Calculated properties

DFT (r2SCAN) gives BiCdS₂Br (space group C2/m) a field gradient Vzz (Bi) of -34.0 ×10²¹ V/m², a field gradient's asymmetry (Bi) of 0.16, a quadrupole coupling size (Bi) of 347 MHz, a highest NQR line (Bi) of 57.7 MHz, a field gradient Vzz (Br) of -14.4 ×10²¹ V/m² and a field gradient's asymmetry (Br) of 0.08.
r2SCAN+rVV10 gives Fr2Cu2TiS4 (space group P42/mcm) a field gradient Vzz (Ti) of 1.63 ×10²¹ V/m², a field gradient's asymmetry (Ti) of 0.00, a quadrupole coupling size (Ti) of 9.71 MHz, a highest NQR line (Ti) of 2.08 MHz, a field gradient Vzz (S) of 5.07 ×10²¹ V/m² and a field gradient's asymmetry (S) of 0.50.
DFT (r2SCAN) predicts that NaSr2AcO4 (space group P2/m) has a field gradient Vzz (Na) of -0.43 ×10²¹ V/m², a field gradient's asymmetry (Na) of 0.05, a quadrupole coupling size (Na) of 1.09 MHz, a highest NQR line (Na) of 0.546 MHz, a field gradient Vzz (Ac) of -22.4 ×10²¹ V/m² and a field gradient's asymmetry (Ac) of 0.36.
DFT (r2SCAN) predicts that the lithium tantalum oxide LiTaO₃ (space group P-1) has a field gradient Vzz (Li) of 0.148 ×10²¹ V/m², a field gradient's asymmetry (Li) of 0.59, a quadrupole coupling size (Li) of 0.143 MHz, a highest NQR line (Li) of 0.076 MHz, a field gradient Vzz (Ta) of 9.52 ×10²¹ V/m² and a field gradient's asymmetry (Ta) of 0.33.
r2SCAN+rVV10 gives K₂TeAt₄ (space group I4/mmm) a field gradient Vzz (At) of 112 ×10²¹ V/m² and a field gradient's asymmetry (At) of 0.20.
r2SCAN+rVV10 gives K5CoPoO2 (space group P4/mmm) a field gradient Vzz (Co) of 4.19 ×10²¹ V/m², a field gradient's asymmetry (Co) of 0.00, a quadrupole coupling size (Co) of 42.6 MHz, a highest NQR line (Co) of 9.13 MHz, a field gradient Vzz (Po) of 4.86 ×10²¹ V/m² and a field gradient's asymmetry (Po) of 0.00.
DFT (r2SCAN) gives TaFe₂Rh intermetallic (space group P4/mmm) a field gradient Vzz (Ta) of 1.21 ×10²¹ V/m², a field gradient's asymmetry (Ta) of 0.00, a quadrupole coupling size (Ta) of 93.1 MHz, a highest NQR line (Ta) of 20.0 MHz, a field gradient Vzz (Fe) of 2.95 ×10²¹ V/m² and a field gradient's asymmetry (Fe) of 0.64.
r2SCAN+rVV10 predicts that La3GaP (space group C2/m) has a field gradient Vzz (Ga) of 2.68 ×10²¹ V/m², a field gradient's asymmetry (Ga) of 0.45, a quadrupole coupling size (Ga) of 11.1 MHz, a highest NQR line (Ga) of 5.72 MHz, a field gradient Vzz (P) of 0.72 ×10²¹ V/m² and a field gradient's asymmetry (P) of 0.38.
r2SCAN+U gives brown phase BaNd₂CuO₅ a field gradient Vzz (Ba) of -7.50 ×10²¹ V/m², a field gradient's asymmetry (Ba) of 0.00, a quadrupole coupling size (Ba) of 42.8 MHz, a highest NQR line (Ba) of 21.4 MHz, a field gradient Vzz (Cu) of 1.25 ×10²¹ V/m² and a field gradient's asymmetry (Cu) of 0.83.
DFT (r2SCAN) gives SrAu₄Ga₂Al intermetallic (space group R-3m) a field gradient Vzz (Sr) of -0.52 ×10²¹ V/m², a field gradient's asymmetry (Sr) of 0.00, a quadrupole coupling size (Sr) of 3.82 MHz, a highest NQR line (Sr) of 0.637 MHz, a field gradient Vzz (Ga) of 8.55 ×10²¹ V/m² and a field gradient's asymmetry (Ga) of 0.00.
r2SCAN+rVV10 predicts that C₁₅H₁₉N (space group P-1) has a field gradient Vzz (N) of -10.9 ×10²¹ V/m², a field gradient's asymmetry (N) of 0.02, a quadrupole coupling size (N) of 5.39 MHz and a highest NQR line (N) of 4.07 MHz.
DFT (r2SCAN) gives the niobium gold gallium carbide Nb₄AuGaC₂ (space group P-6m2) a field gradient Vzz (Ga) of -14.8 ×10²¹ V/m², a field gradient's asymmetry (Ga) of 0.00, a quadrupole coupling size (Ga) of 61.1 MHz, a highest NQR line (Ga) of 30.5 MHz and a field gradient Vzz (C) of 0.01 ×10²¹ V/m².
DFT (r2SCAN) predicts that Ca₂MgPt₃Al₄ intermetallic (space group P-4m2) has a field gradient Vzz (Ca) of 1.97 ×10²¹ V/m², a field gradient's asymmetry (Ca) of 0.23, a quadrupole coupling size (Ca) of 1.94 MHz, a highest NQR line (Ca) of 0.414 MHz, a field gradient Vzz (Mg) of 0.30 ×10²¹ V/m² and a field gradient's asymmetry (Mg) of 0.00.
r2SCAN+U gives the manganese indium fluoride MnInF₅ (space group C2/c) a field gradient Vzz (Mn) of -5.66 ×10²¹ V/m², a field gradient's asymmetry (Mn) of 0.29, a quadrupole coupling size (Mn) of 45.2 MHz, a highest NQR line (Mn) of 13.3 MHz, a field gradient Vzz (In) of 9.55 ×10²¹ V/m² and a field gradient's asymmetry (In) of 0.34.
r2SCAN+rVV10 predicts that TlLa5Se8 (space group I-4) has a field gradient Vzz (Tl) of 7.31 ×10²¹ V/m² and a field gradient's asymmetry (Tl) of 0.00.
r2SCAN+rVV10 gives Fr₂AgSbI₆ (space group Fm-3m) a field gradient Vzz (Fr) of 0.00 ×10²¹ V/m², a field gradient Vzz (Ag) of 0.00 ×10²¹ V/m², a field gradient Vzz (Sb) of 0.00 ×10²¹ V/m², a field gradient Vzz (I) of 50.7 ×10²¹ V/m², a field gradient's asymmetry (I) of 0.00 and a quadrupole coupling size (I) of 843 MHz.
r2SCAN+rVV10 predicts that the calcium cadmium selenide Ca₅CdSe₆ (space group C2/m) has a field gradient Vzz (Cd) of -0.29 ×10²¹ V/m² and a field gradient's asymmetry (Cd) of 0.22.
r2SCAN+rVV10 gives the rubidium sodium actinium bromide Rb₂NaAcBr₆ (space group P2₁/c) a field gradient Vzz (Rb) of -1.56 ×10²¹ V/m², a field gradient's asymmetry (Rb) of 0.25, a quadrupole coupling size (Rb) of 5.04 MHz, a highest NQR line (Rb) of 2.55 MHz, a field gradient Vzz (Na) of 0.176 ×10²¹ V/m² and a field gradient's asymmetry (Na) of 0.77.
r2SCAN+rVV10 gives C20H20AsF6O4S8 (space group P-1) a field gradient Vzz (As) of 0.97 ×10²¹ V/m², a field gradient's asymmetry (As) of 0.58, a quadrupole coupling size (As) of 7.26 MHz and a highest NQR line (As) of 3.83 MHz.
DFT (r2SCAN) gives CaHgSn intermetallic (space group P6₃/mmc) a field gradient Vzz (Ca) of 0.46 ×10²¹ V/m², a field gradient's asymmetry (Ca) of 0.00, a quadrupole coupling size (Ca) of 0.450 MHz, a highest NQR line (Ca) of 0.096 MHz, a field gradient Vzz (Sn) of -14.8 ×10²¹ V/m² and a field gradient's asymmetry (Sn) of 0.00.
DFT (r2SCAN) predicts that the strontium zinc germanide SrZnGe (space group P-6m2) has a field gradient Vzz (Sr) of -2.08 ×10²¹ V/m², a field gradient's asymmetry (Sr) of 0.00, a quadrupole coupling size (Sr) of 15.4 MHz, a highest NQR line (Sr) of 2.56 MHz, a field gradient Vzz (Zn) of 8.98 ×10²¹ V/m² and a field gradient's asymmetry (Zn) of 0.00.
DFT (r2SCAN) gives SrRh₂SiP (space group I4mm) a field gradient Vzz (Sr) of -3.00 ×10²¹ V/m², a field gradient's asymmetry (Sr) of 0.00, a quadrupole coupling size (Sr) of 22.1 MHz, a highest NQR line (Sr) of 3.69 MHz, a field gradient Vzz (Rh) of -2.04 ×10²¹ V/m² and a field gradient's asymmetry (Rh) of 0.09.
DFT (r2SCAN) gives CaYCuSe₂S (space group Cmcm) a field gradient Vzz (Ca) of -1.36 ×10²¹ V/m², a field gradient's asymmetry (Ca) of 0.87, a quadrupole coupling size (Ca) of 1.34 MHz, a highest NQR line (Ca) of 0.264 MHz, a field gradient Vzz (Y) of 0.89 ×10²¹ V/m² and a field gradient's asymmetry (Y) of 0.11.
DFT (r2SCAN) predicts that CePt₂In intermetallic (space group P6₃/mmc) has a field gradient Vzz (In) of 15.9 ×10²¹ V/m², a field gradient's asymmetry (In) of 0.00, a quadrupole coupling size (In) of 296 MHz and a highest NQR line (In) of 49.4 MHz.
DFT (r2SCAN) gives AgBi₂TeO₈ (space group C2/m) a field gradient Vzz (Ag) of -4.56 ×10²¹ V/m², a field gradient's asymmetry (Ag) of 0.55, a field gradient Vzz (Bi) of -14.7 ×10²¹ V/m², a field gradient's asymmetry (Bi) of 0.53, a quadrupole coupling size (Bi) of 150 MHz and a highest NQR line (Bi) of 24.4 MHz.
r2SCAN+rVV10 predicts that Na2Pt(OH)6 (space group P-3) has a field gradient Vzz (Na) of 0.76 ×10²¹ V/m², a field gradient's asymmetry (Na) of 0.00, a quadrupole coupling size (Na) of 1.91 MHz, a highest NQR line (Na) of 0.956 MHz, a field gradient Vzz (O) of -12.9 ×10²¹ V/m² and a field gradient's asymmetry (O) of 0.74.
DFT (r2SCAN) predicts that NbRu₂Zn intermetallic (space group P4/mmm) has a field gradient Vzz (Nb) of 2.21 ×10²¹ V/m², a field gradient's asymmetry (Nb) of 0.00, a quadrupole coupling size (Nb) of 17.1 MHz, a highest NQR line (Nb) of 2.85 MHz, a field gradient Vzz (Ru) of -7.13 ×10²¹ V/m² and a field gradient's asymmetry (Ru) of 0.00.
DFT (r2SCAN) predicts that SrAgAuSn₂ intermetallic (space group I-4m2) has a field gradient Vzz (Sn) of 7.76 ×10²¹ V/m² and a field gradient's asymmetry (Sn) of 0.59.
DFT (r2SCAN) gives the yttrium indium germanide Y₃InGe₂ (space group Pnma) a field gradient Vzz (In) of -8.03 ×10²¹ V/m², a field gradient's asymmetry (In) of 0.29, a quadrupole coupling size (In) of 150 MHz and a highest NQR line (In) of 24.8 MHz.
DFT (r2SCAN) gives the lanthanum palladium aluminum silicide LaPdAlSi₂ (space group I-4m2) a field gradient Vzz (La) of 2.22 ×10²¹ V/m², a field gradient's asymmetry (La) of 0.00, a quadrupole coupling size (La) of 11.1 MHz, a highest NQR line (La) of 2.37 MHz, a field gradient Vzz (Pd) of -2.61 ×10²¹ V/m² and a field gradient's asymmetry (Pd) of 0.00.
DFT (r2SCAN) predicts that the nickel aluminum arsenide Ni₁₂AlAs₃ (space group P4/mmm) has a field gradient Vzz (Al) of -0.08 ×10²¹ V/m², a field gradient's asymmetry (Al) of 0.00, a quadrupole coupling size (Al) of 0.291 MHz and a highest NQR line (Al) of 0.087 MHz.
r2SCAN+rVV10 gives C10H10N4O4S2 (space group P21/c) a field gradient Vzz (S) of 18.8 ×10²¹ V/m², a field gradient's asymmetry (S) of 0.73, a quadrupole coupling size (S) of 31.5 MHz and a highest NQR line (S) of 17.1 MHz.